Calculations on zb-AlN with 6.25% of the cations replaced by Be and 2.08% of the N sites left vacant for charge compensation (fully relaxed, single Al₄₅Be₃N₄₇ SQS) with HSE06 on r2SCAN+rVV10 geometries (remark: this method missed its lab check) yield a calculated band gap E_g (counting any defect levels) of 2.88 eV.